DFT results

[GW (G0W0 from PBE)] AlBN2 (space group P3m1), at 4 GPa: computed direct band gap = 6.812 eV
[B3PW91] α-CsCl (space group Pm-3m), -1.5% biaxial strain in the (111) plane: computed direct band gap = 7.210 eV [observed: unstrained CsCl (Pm-3m): band gap = 8.3 eV]